Compound	Space group	Case	Functional	Result
orthorhombic ZrHfS3O	Immm	Imm2 chemical order, 57% hetero-pairs	DFT (PBE)	volume 20.5 Å³/atom
Mn2BiBr	R3m	-	DFT (PBEsol)	density of states within about 0.2 eV of the Fermi level 0.727 states/eV per atom; mean Fermi velocity 2.636 10⁵ m/s; spin polarisation near the Fermi level -19.15 %; largest spin moment on one atom 2.958 μB